[r²SCAN] glassy InGaZnO4, Ga atom (bonded to 5 O; 3.92 Å from the defect) at an O vacancy with one H 2.1 Å away (charge -1; as H on metal; the missing O was bonded to 1 Ga and 2 Zn; the metals nearest to the vacant site are Zn at 1.4 Å, Ga at 1.6 Å, Zn at 2.8 Å, Zn at 3.4 Å and Zn at 3.6 Å) (remark: such values missed their lab check; a learned potential made the glass; metals trap two of the electrons, and in HSE06 such forms are almost never as stable as charge +1): ⁷¹Ga quadrupole coupling C_Q (eQV_zz/h) = 20.9 MHz, η_Q = 0.80
[PBE0-D3(BJ)//ωB97X-D3(BJ)] entrance-channel complex of the gas-phase HfHF3 + H2 → HfH2F2 + HF protolysis, calculated as a singlet (remark: not checked against measurements): relative enthalpy at 298 K (vs. separated reactants) = -1.9 kJ/mol